First-principles data

p(2×2)-reconstructed Si(100) (initially bare, buckled dimers) after an uptake of 10.2 Cl atoms nm⁻², one impact of a neutral 25 eV Ar atom, incident along the normal, aimed at a point 0.1 Å from the highest atom, which is Cl, on a line that passes 0.10 Å from Cl 1.0 Å above the top and 1.68 Å from Si at the top, slab at 0 K, depths below the host's highest atom, negative above it
functional: r²SCAN molecular dynamics
remark: one trajectory, not a mean
kinetic energy of the projectile (at 1.2 fs): 25.01 eV
kinetic energy of the projectile (at 7.1 fs): 24.89 eV
kinetic energy of the projectile (at 13.1 fs): 23.65 eV
kinetic energy of the projectile (at 19.5 fs): 16.20 eV
kinetic energy of the projectile (at 24.4 fs): 6.14 eV
kinetic energy of the projectile (at 46.1 fs): 0.04 eV

clean W(110), one impact of a neutral 25 eV Cl atom, launched straight down at a 0 K slab, toward a spot 0.1 Å from the highest W atom, on a line 0.10 Å from a top W and 1.48 Å from another W 2.1 Å below the top, depths counted down from the highest host atom, negative values lying above it
functional: r²SCAN molecular dynamics
remark: one trajectory, not a mean
kinetic energy of the projectile (at 34.3 fs): 15.21 eV
kinetic energy of the projectile (at 41.3 fs): 14.41 eV

clean Pt(111), one impact of a neutral 6.8 eV Xe atom, 45° off-normal incidence, aimed along a line 1.71 Å from one top-layer Pt atom and 0.47 Å from another, substrate temperature 0 K, depths relative to the highest substrate atom, negative above it
functional: r²SCAN molecular dynamics
remark: one trajectory, not a mean
kinetic energy of the projectile (at 112.7 fs): 4.30 eV
kinetic energy of the projectile (at 134.2 fs): 3.85 eV
kinetic energy of the projectile (at 188.1 fs): 4.31 eV
kinetic energy of the projectile (at 238.8 fs): 4.55 eV
kinetic energy of the projectile (at 289 fs): 4.53 eV
kinetic energy of the projectile (at 339.5 fs): 4.48 eV

a-Si$_3$N$_4$ with F and NH after structural rearrangement, one impact of a neutral 25 eV Ar atom, incident along the normal, aimed at a point 0.1 Å from the middle of the widest gap between the top atoms, on a line that passes 0.24 Å from H 1.7 Å below the top and 0.37 Å from N 2.5 Å below the top, slab at 0 K, at the moment of the greatest force on the projectile
functional: r²SCAN molecular dynamics
remark: the total energy wasn't well conserved; one trajectory, not a mean; a learned potential made the glass
kinetic energy of the projectile: 10.84 eV

free sheet of graphene, one impact of a neutral 25 eV Ar atom, 0° off-normal, 0 K slab, initial line of flight 1.10 and 1.11 Å from two C atoms of the top layer, depth z positive into the slab from the outermost host atom
functional: r²SCAN molecular dynamics
remark: one trajectory, not a mean
kinetic energy of the projectile (at 72.3 fs): 1.62 eV
kinetic energy of the projectile (at 95.7 fs): 1.63 eV

rearranged form of amorphous SiO2 with F, one impact of a neutral 5 eV H atom, normally incident, aimed 0.56 Å from F at depth 1.4 Å and 0.92 Å from Si at depth 2.3 Å, substrate temperature 0 K, depths relative to the highest substrate atom, negative above it
functional: r²SCAN molecular dynamics
remark: one trajectory, not a mean; a learned potential made the glass
kinetic energy of the projectile (at 0.3 fs): 5.02 eV
kinetic energy of the projectile (at 2.3 fs): 4.96 eV
kinetic energy of the projectile (at 4.4 fs): 4.53 eV
kinetic energy of the projectile (at 6.7 fs): 2.64 eV
kinetic energy of the projectile (at 8.6 fs): 1.13 eV
kinetic energy of the projectile (at 10.3 fs): 1.96 eV

slab of Si$_{0.5}$Ge$_{0.5}$(100)-(2×1) with one Cl at each end of every surface dimer, one impact of a neutral 25 eV Ar atom, incident along the normal, aimed at a point 0.1 Å from the highest atom, which is Cl, on a line that passes 0.10 Å from Cl 2.0 Å above the top and 0.75 Å from Ge at the top, slab at 0 K, depths below the host's highest atom, negative above it
functional: r²SCAN molecular dynamics
remark: one trajectory, not a mean
kinetic energy of the projectile (at 63.9 fs): 1.56 eV
kinetic energy of the projectile (at 87.5 fs): 1.56 eV

bare m-HfO$_2$(-111) surface, one impact of a neutral 50 eV Ar atom, incident along the normal, aimed at a point 0.1 Å from the highest Hf atom, on a line that passes 1.69 Å from O at the top and 0.10 Å from Hf 0.9 Å below the top, slab at 0 K, depths below the host's highest atom, negative above it
functional: r²SCAN molecular dynamics
remark: the pseudopotentials make the closest collision's repulsion too high; one trajectory, not a mean
kinetic energy of the projectile (at 0.8 fs): 50.02 eV
kinetic energy of the projectile (at 5 fs): 50.04 eV
kinetic energy of the projectile (at 9.2 fs): 49.95 eV
kinetic energy of the projectile (at 13.4 fs): 49.00 eV
kinetic energy of the projectile (at 17.7 fs): 41.08 eV
kinetic energy of the projectile (at 22.8 fs): 2.25 eV